When Mn substituting for Cr in CrAl5 (C2/c) (1 in 6) is calculated with GGA-PBEsol (remark: doubtful), the net spin magnetization integrated over the cell is 0.591 μB and the largest atomic spin magnetic moment is 0.854 μB.
When a neutral Mn interstitial in Cs2SrMnBr6 (P-3m1) (30-atom cell) is calculated with r2SCAN+rVV10, the net spin magnetization integrated over the cell is 18 μB and the largest atomic spin magnetic moment is 4.602 μB.
We ran DD-r2SCANH on iron incorporated on the tin sublattice (FeSn) (site 2 of 4) in HfSn4S2Se8 (No. 156) (substitution level 1/12) and found that its net spin magnetization integrated over the cell is 2 μB and its largest atomic spin magnetic moment is 2.788 μB.
When silicon incorporated on the molybdenum sublattice (SiMo) in barium molybdate (No. 15) (substitution level 1/4) is calculated with LDA, the net spin magnetization integrated over the cell is 2 μB and the largest atomic spin magnetic moment is 0.516 μB.